Hg1 Na2 O2 (space group I4/mmm) by AFQMC on cohesion (against r²SCAN) → correction by AFQMC to the cohesive energy -0.03 eV per atom
O5 Pd2 Si1 Zn1 (space group P2221) by DFT (r2SCAN) → density 5.75 g/cm³, energy above competing phases 47 meV/atom, cohesive energy 4.77 eV/atom, states at Fermi level 0.08 per eV per atom